Calculated properties

InGaZnO4 with an amorphous structure, Ga atom (bonded to 5 O; 3.24 Å from the defect) at an O vacancy (charge 0; the missing O was bonded to 2 Ga and 1 Zn; nearest metals Ga at 2.3 Å, Zn at 2.7 Å, Ga at 3.1 Å, Ga at 3.2 Å and Zn at 3.5 Å)
functional: HSE06 on r²SCAN geometries
remark: such values missed their lab check; a learned potential made the glass; includes a lasting rearrangement of the glass; the sign means little, as η is near 1
⁷¹Ga quadrupole coupling C_Q (eQV_zz/h): 11.4 MHz

amorphous In-Ga-O with In:Ga = 2:1, Ga atom (bonded to 4 O; 3.46 Å from the defect) at an O vacancy (charge 0; the missing O was bonded to 2 In and 1 Ga; nearest metals In at 1.5 Å, In at 1.8 Å, Ga at 1.9 Å, Ga at 3.5 Å and In at 3.6 Å)
functional: HSE06 on r²SCAN geometries
remark: such values missed their lab check; a learned potential made the glass
⁷¹Ga quadrupole coupling C_Q (eQV_zz/h): -12.5 MHz